Within r²SCAN, Y₃Zn₂In₃ (space group Cmcm) is found to have a D(E_F) of 0.42 per eV per atom.
Within r²SCAN, WMnCoIr (space group Pmmm) is found to have a D(E_F) of 0.45 per eV per atom.
Ag₅S₂F (space group Cm) was studied in r²SCAN, where its D(E_F) equals 0.074 per eV per atom.
Within r²SCAN, Y₂MgAg₂ (space group P4/mbm) is found to have a D(E_F) of 1.08 per eV per atom.
Within r²SCAN, BaMg₂Zn₄Al (space group R3̄m) is found to have a D(E_F) of 0.42 per eV per atom.
Ba₂MgZn₃Al₄ (space group P4̄m2) was studied in r²SCAN, where its D(E_F) equals 0.44 per eV per atom.
CoPd₄Pt (space group C2/m) was studied in r²SCAN, where its D(E_F) equals 0.84 per eV per atom.
Within r²SCAN, CaCo₄Zn₈ (space group I4/mmm) is found to have a D(E_F) of 0.30 per eV per atom.
Within r²SCAN, PdAgAl₂ (space group P4/mmm) is found to have a D(E_F) of 0.20 per eV per atom.
Within r2SCAN+rVV10, Ba₂RhIr (space group R3m) is found to have a D(E_F) of 0.79 per eV per atom.
YNiRu2B (space group P4/mmm) was studied in r²SCAN, where its D(E_F) equals 0.66 per eV per atom.
Within r2SCAN+U, Cs₂Mn₃PuF₁₂ (space group C2/m) is found to have a D(E_F) of 0.38 per eV per atom.